Calculated properties

When the (10-10) surface of AuBi (P63/mmc) (4.0 Å film) is calculated with hybrid DFT (HSE06) (remark: doubtful: it includes the strain energy of another functional's geometry), the surface energy is 0.3 J m⁻². We ran HISS on a (010) slab of Cd2 Mg1 S1 Se2 (Cmc21, no. 36) (thickness t = 3.6 Å) (remark: doubtful: it includes the strain energy of another functional's geometry) and found that its surface energy is 0.3 J m⁻².